Crystal & Symmetry & Case & Functional & Result \\
\hline
Zn$_{2}$SSe & P$\bar{4}$m2, tetragonal & under biaxial strain of +2.4% in the (110) plane, other dimensions fixed & GGA-PBE & computed band gap 1.26 eV \\
WMoS2Se2 & Pm & +3% biaxial strain in the (001) plane & r2SCAN+D3(BJ) & E(ε) − E(0) 26.36 meV atom⁻¹; average in-plane stress (σ$_{xx}$ + σ$_{yy}$)/2 (tensile > 0) 7.118 GPa \\